Task: estimate the GGA-PBEsol result for a 2D sheet of SnCrTe3.
Answer: largest local spin magnetic moment μ_spin 2.804 μB

Q: What does HSE06@PBE give for Zn2STe(11-20) surface in P3m1, trigonal (8.1 Å film)?
A: The ionisation energy is 5.98 eV.